Computed values

When Si(N) in scandium aluminum nitride (ScAl₇N₈) (Cm) (an ordered alloy, on the 2a site with 4 Al neighbours at a mean 1.94 Å) is calculated with G₀W₀@r2SCAN + r2SCAN relaxation energies (remark: the host's gap may be too narrow; not converged with the cell's size; not checked against measurements), the transition level above valence band (0/-1) is 3.08 eV.
When B19 CdMg (r2SCAN structure, axes b < a < c) is calculated with DFT (PBEsol), the ballistic conductance per area (across the (111) plane) is 0.652 ×10¹⁵ S/m².
When Hf₀.₅Zr₀.₅O₂:Ca (3.12 cat%) in the monoclinic P21/c phase with compensating V_O on 1.56% of sites (clamped to the polar phase's (001) plane at 0% biaxial strain, in its own lowest orientation, one quasi-random Zr16Hf15CaO63 cell) is calculated with r2SCAN+rVV10, the effective coordination number of O is 3.4 and the mean bond length of O is 2.133 Å.
We ran PBEsol on rescaled r2SCAN geometries on oxygen trapped by the aluminum vacancy in Ni-Al compound Ni₃Al (Pm3̄m) (remark: not checked against measurements; run without spin, though r2SCAN would give the crystal moments) and found that its log10 of the vacancies per host atom needed to trap half of the O (100 °C) is -16.0, its log10 of the vacancies per host atom needed to trap half of the O (400 °C) is -9.3 and its log10 of the vacancies per host atom needed to trap half of the O (800 °C) is -6.1.
We ran DFT (PBEsol) on tetragonal (P42/nmc) Hf0.5Zr0.5O2 with Se on 3.12% of the anion sites (stress-free, one quasi-random Hf16Zr16O62Se2 cell) (remark: not checked against measurements; the tetragonal cell is distorted, and is tetragonal only on average) and found that its mean optical permittivity is 5.58.
We ran HSE06 on r2SCAN geometries on an O atom (bonded to 2 Ga and 1 Zn; 3.47 Å from the defect) at an O vacancy holding one H (charge +1; as H on metal; the missing O was bonded to 2 Ga and 1 Zn; nearest metals Ga at 1.8 Å, Zn at 2.2 Å, Ga at 2.8 Å, Ga at 3.1 Å and Ga at 3.3 Å) in amorphous Ga-Zn oxide (Ga:Zn = 2:1) (remark: such values missed their lab check; a learned potential made the glass; the sign means little, as η is near 1) and found that its quadrupole coupling C_Q of ¹⁷O is -4.61 MHz.
We ran CCSD(T)//ωB97X-D3(BJ) on the gas-phase dissociation InH(OMe)2 → InH(OMe) + OCH3 (remark: not checked against measurements) and found that its bond dissociation energy at 0 K is 3.23 eV.
We ran DFT (PBEsol) on random vacancies on the Sc sublattice of Al-Sc compound Al₃Sc (Pm3̄m) (2.9 per 100 lattice sites, or 12% of the Sc sites) and found that its typical distance from Sc to the nearest Sc is 4.03 Å, its typical distance from Sc to the nearest Al is 2.85 Å and its typical distance from Al to the nearest Al is 2.86 Å.
When an O atom (bonded to 3 Ga; 2.87 Å from the defect) (the higher in shift of 2 such) at an O vacancy (charge 0; the missing O was bonded to 2 In and 1 Ga; nearest metals Ga at 1.6 Å, In at 1.9 Å, In at 2.4 Å, Ga at 3.0 Å and Ga at 3.4 Å) in amorphous In-Ga oxide (In:Ga = 1:2) is calculated with r2SCAN meta-GGA (remark: not checked against measurements; a learned potential made the glass; with the core hole its sign may differ), the initial-state O 1s binding-energy shift (relative to its element's mean in the defect-free film) is 0.72 eV and the initial-state O 1s binding-energy shift (relative to the same atom without the defect) is 0.10 eV.
We ran ωB97M-V/SMD//B3LYP-D4 on the aqueous oxidation of the Si-Si bond of Si(SiH3)(OH)2-SiH3 (a cluster model of silicon) by H2SO5 (3 further explicit waters, etchant at 1 mol/L, its parts already together, one-step oxidation) (remark: this method missed its lab check; the change with temperature is unreliable; B3LYP-D4 and ωB97M-V disagree, so the saddle may be misplaced) and found that its Gibbs energy barrier at 80 °C (largest rise from the reactants or any minimum reached first) is 136.4 kJ/mol, its log10 of the Eyring rate per bond in s⁻¹ (80 °C, 1 mol/L of preassociated etchant) is -7.3, its Gibbs energy barrier at 130 °C (largest rise from the reactants or any minimum reached first) is 146.0 kJ/mol and its log10 of the Eyring rate per bond in s⁻¹ (130 °C, 1 mol/L of preassociated etchant) is -6.0.
When Mo(HBr)N* → MoN* + HBr* on the Mo/N-terminated β-Mo₂N(001) surface is calculated with harmonic transition-state theory on optB88-vdW//rev-vdW-DF2 (remark: the same calculation in rev-vdW-DF2 missed its lab check on barriers), the log10 of the forward rate constant in s⁻¹ (200 °C) is 10.4, the log10 of the forward rate constant in s⁻¹ (300 °C) is 10.8, the log10 of the forward rate constant in s⁻¹ (400 °C) is 11.0 and the log10 of the backward rate constant in s⁻¹ (300 °C, per site at unit coverages) is 12.3.
We ran optB88-vdW//rev-vdW-DF2 on SiHCl₃* → SiCl₃* + H* on Ni/Si-terminated NiSi(111) (remark: the same calculation in rev-vdW-DF2 missed its lab check) and found that its activation barrier from the adsorbed reactant is 0.36 eV and its energy of the transition state relative to the gas-phase reactant is -0.13 eV.
We ran scalar-relativistic r2SCAN on an isolated pair of neutral Ge and Xe atoms (lowest electronic state found, spin-unrestricted) and found that its net number of unpaired spins (2.6 Å apart) is 2, its net number of unpaired spins (2.8 Å apart) is 2 and its net number of unpaired spins (3 Å apart) is 2.
We ran transition-state theory on rev-vdW-DF2//r2SCAN+rVV10 on the reaction O-SiPh(OMe)2* + H2O → O-SiPh(OH)(OMe)* + MeOH (co-reactant's ligand exchange; following O-H* + SiPh(OMe)3 → O-SiPh(OMe)2* + MeOH; the grafted Si is bonded to one O of the surface) on low-cristobalite SiO₂(101) with 4.9 single silanol groups per square nanometre (1.63 nm² cell) (remark: r2SCAN+rVV10 missed its lab check on barriers; a higher saddle may lie on the way) and found that its log10 of the rate of crossing the barrier in s⁻¹ (from the gas at 1 Torr, per free site, 100 °C) is -5.5, its log10 of the rate of crossing the barrier in s⁻¹ (from the gas at 1 Torr, per free site, 200 °C) is -4.3, its log10 of the rate of crossing the barrier in s⁻¹ (from the gas at 1 Torr, per free site, 300 °C) is -3.5, its log10 of the rate of crossing the barrier in s⁻¹ (from the gas at 1 Torr, per free site, 400 °C) is -2.9, its log10 of the rate constant of crossing the barrier in s⁻¹ (from the adsorbed state, 100 °C) is -3.5 and its log10 of the rate constant of crossing the barrier in s⁻¹ (from the adsorbed state, 200 °C) is -0.5.
When the reaction HfCl4 → HfCl3* + Cl* at a full inhibitor layer of dichlorodimethylsilane (bound by SiMe2Cl2 → SiC2H6* + 2 Cl*; 2.0 per nm²), less one molecule per cell, on bare W(110) (1.48 nm² cell) is calculated with rev-vdW-DF2//r2SCAN+rVV10 (remark: not checked against measurements; the inhibitors move aside, over an unknown barrier), the reaction energy (from the separated reactants to the adsorbed products) is -2.47 eV.
We ran r2SCAN on HSE06 geometries on Co(Ga) in indium gallium zinc oxide (InGaZnO₄) (P2/m) (Ga and Zn ordered in rows, charge 0, spin 2, about Cs symmetry, nucleus: Ga with 5 O at 1.88 to 2.10 Å, 3.08 Å from the atom with the most spin) (remark: the isotropic part lacks core polarization; in a test radical the isotropic part was over 25% off the all-electron value) and found that its isotropic ⁶⁹Ga hyperfine coupling a is -11.1 MHz and its axial ⁶⁹Ga hyperfine coupling b (A∥ = a + 2b) is 0.42 MHz.
When the conversion of singlet octahedral [HfF₂(OH)₃(H₂O)]⁻ to singlet trigonal bipyramidal [HfF₂(OH)₃]⁻ in aqueous solution (balanced by liquid water) is calculated with r2SCAN-D4/SMD//B3LYP-D4 with no outer waters (remark: not checked against measurements), the standard Gibbs energy change at 25 °C is 9.3 kJ/mol.
When Al(B) in cubic BAs (neutral, 1e20 defects/cm³) is calculated with PBEsol (partly with r2SCAN force constants) + T-matrix and Boltzmann transport (remark: the same calculation in r2SCAN missed its lab check), the lattice thermal conductivity at 200 K is 255 W/(m K), the lattice thermal conductivity at 400 K is 154 W/(m K) and the lattice thermal conductivity at 600 K is 117 W/(m K).
When the reaction MoOF4 → MoOF3* + F* at a full inhibitor layer of aniline (bound by aniline → C6H6N* + ½ H2; 4.5 per nm²), less one molecule per cell, on pristine (100) surface of TiN (1.78 nm² cell) is calculated with optB88-vdW//r2SCAN+rVV10 (remark: not checked against measurements; from a constrained structure, not a true saddle), the transition-state energy (relative to the separated reactants) is -3.23 eV, the activation barrier (from the adsorbed state) is -0.05 eV and the shift of the transition-state energy by the inhibitor (inhibited less uninhibited surface, each at its best site) is 0.32 eV.
When the reaction Ru(EtCp)2 → C14H17Ru* + H* (by C-H scission; Ru(EtCp)2 = bis(ethylcyclopentadienyl)ruthenium) at a full inhibitor layer of methanesulfonic acid (bound by MeSO3H → CH3SO3* + ½ H2; 5.7 per nm²), less one molecule per cell, on clean Ru(0001) surface (1.57 nm² cell) is calculated with rev-vdW-DF2//r2SCAN+rVV10 (remark: not checked against measurements), the transition-state energy (relative to the separated reactants) is 0.94 eV, the activation barrier (from the adsorbed state) is 1.66 eV, the shift of the transition-state energy by the inhibitor (inhibited less uninhibited surface, each at its best site) is 2.78 eV and the reaction energy (from the separated reactants to the adsorbed products) is 0.91 eV.
We ran B2GP-PLYP-D3(BJ)//ωB97X-D3(BJ) on the gas-phase dissociative ionization e⁻ + PhOMe → C7H7O (SMILES [CH2]Oc1ccccc1) + H⁺ + 2 e⁻ (parent molecule: anisole) (remark: this method's mean absolute error is over its lab check's limit) and found that its thermochemical threshold energy at 0 K is 17.63 eV.
When AlMeCl2 adsorbed on bare Mo(110) (coverage 0.89 per nm², intact) is calculated with r2SCAN+rVV10 (remark: at best metastable, as a reacted form is lower in r2SCAN+rVV10), the net Bader charge on the adsorbate is -0.29 e and the work function change on adsorption is -0.10 eV.
When fluorine trapped by the titanium vacancy in Ti-Al compound TiAl (P4/mmm) is calculated with RPBE on rescaled r2SCAN geometries (remark: not checked against measurements; run without spin, though r2SCAN would give the crystal moments), the log10 of the vacancies per host atom needed to trap half of the F (100 °C) is -15.8, the log10 of the vacancies per host atom needed to trap half of the F (400 °C) is -9.3 and the log10 of the vacancies per host atom needed to trap half of the F (800 °C) is -6.2.
We ran r2SCAN-D4//ωB97X-D3(BJ) on the gas-phase dissociative ionization e⁻ + W(NtBu)2(NMe2)2 → W(NtBu)2(NMe2) + NMe2⁺ + 2 e⁻ (remark: not checked against measurements; a ground state's spin is unsure; the ion is taken intact, though it has a lower isomer) and found that its thermochemical threshold energy at 0 K is 12.14 eV.
When the gas-phase reaction AsPh3 → AsPh2 + Ph is calculated with a collision-limit estimate on PBE0-D3(BJ) (remark: not checked against measurements), the log10 of an upper bound on the high-pressure rate constant in s⁻¹ (200 °C) is -12.6, the log10 of an upper bound on the high-pressure rate constant in s⁻¹ (300 °C) is -6.8 and the log10 of an upper bound on the high-pressure rate constant in s⁻¹ (400 °C) is -2.7.
When a surface Si atom (bonded to 3 Si, and to N of the adsorbate; 0.4 Å below the adsorbate-free surface's top heavy atom) beside the adsorbed product of the step Hf(NEtMe)4 → Hf(NEtMe)3* + NEtMe* on bare Si(100), with buckled dimers (p(2×2)) (coverage 0.85 per nm²) is calculated with r2SCAN ΔSCF on r2SCAN+rVV10 geometries (remark: its lab check passed, but had no case like this; the product may have lower forms), the core-level Si 2p3/2 binding energy (from the vacuum level of the adsorbate-free surface, calibrated to one measured line) is 104.93 eV, the core-level Si 2p3/2 binding-energy shift (relative to the substrate's own line) is 0.69 eV, the initial-state part of the Si 2p3/2 shift (relative to the substrate's own line) is 0.56 eV and the final-state (screening) part of the Si 2p3/2 shift (relative to the substrate's own line) is 0.13 eV.
When a neutral S atom interacting with a neutral Ag atom in vacuum (lowest electronic state found, head-on collision, by centre-of-mass energy) is calculated with scalar-relativistic CCSD(T) (remark: not checked against measurements), the distance of closest approach (at 1 eV) is 1.762 Å, the distance of closest approach (at 3 eV) is 1.671 Å, the distance of closest approach (at 10 eV) is 1.494 Å, the distance of closest approach (at 30 eV) is 1.272 Å, the distance of closest approach (at 100 eV) is 1.012 Å and the distance of closest approach (at 300 eV) is 0.794 Å.
When single Sr atom on free-standing monolayer 1H-MoS₂ with a single Mo vacancy (at the transition state for passing through) is calculated with r2SCAN+rVV10, the distance from the sheet's mid-plane is 1.92 Å, the Bader charge of Sr is 1.50 e, the Hirshfeld moment of Sr is 0.00 μB, the net spin moment is 0 μB, the shortest Sr-S distance is 2.61 Å and the deformation energy of the sheet is 2.38 eV.
We ran B2GP-PLYP-D3(BJ)//ωB97X-D3(BJ) on the gas-phase dissociative ionization e⁻ + SiCl3(O2CH) → SiCl3⁺ + O2CH + 2 e⁻ (remark: not checked against measurements) and found that its thermochemical threshold energy at 0 K is 12.98 eV.
We ran rev-vdW-DF2//r2SCAN+rVV10 on HF adsorbed on fluorinated β-Ga2O3(010), with 2.9 terminal F and 8.7 bridging F per nm² (coverage 0.73 per nm², intact) (remark: not checked against measurements; the surface is metastable, as it has a lower form) and found that its adsorption energy (negative if bound) is -1.13 eV.
When cyclo[CH2CH2CH2CHCH] adsorbed on Sc/Si-terminated ScSi(010) (axes c < a < b) is calculated with rev-vdW-DF2 (remark: the program warned about an electronic state), the shortest bond from adsorbate C to surface Sc is 2.27 Å and the longest C-C bond length within the adsorbate is 1.54 Å.
We ran HSE06 on r2SCAN+rVV10 geometries on polar orthorhombic (Pca21) HfO2 with Y on 6.25% of the cation sites, compensating vacancies on 1.56% of the O sites and uncompensated vacancies on 1.56% of the O sites (stress-free, one quasi-random Hf30Y2O62 cell, lowest unconstrained path found for polarization reversal in 32 formula units) and found that its calculated band gap (at the transition state) is 2.24 eV.